DFT results

We ran DD-PBE0 on HSE06 geometries on the complex formed by H in an interstitial position and Hf-site Y in hafnium oxide (HfO2) (space group #29) (charge +1, spin 1/2, about C1 symmetry) (remark: the electron may be partly the host's own) and found that its integrated spin density summed over all H sites is 0.00 electrons, its integrated spin density summed over all Hf sites is -0.03 electrons, its integrated spin density summed over all O sites is 1.04 electrons and its integrated spin density summed over all Y sites is 0.00 electrons.